- a-GaZnO (Ga:Zn = 5:1), Ga atom (bonded to 4 O; to 5 O without the defect; 3.11 Å from the defect) at interstitial H (charge -1; as a hydroxyl; nearest metals Ga at 2.4 Å, Ga at 2.5 Å, Ga at 2.6 Å, Ga at 3.1 Å and Ga at 3.2 Å): HSE06 on r²SCAN geometries (remark: such values missed their lab check; a learned potential made the glass; metals trap two of the electrons; includes a lasting rearrangement of the glass; the sign means little, as η is near 1) ⁷¹Ga quadrupole coupling constant (C_Q) 23.7 MHz